First-principles data

## LiPbYS3 [C2/m]
r2SCAN meta-GGA results
CBM effective mass: 0.45 mₑ

## FrAmI3 [Cmcm]
r²SCAN+rVV10 results
local magnetic moment on Am: 6.71 μB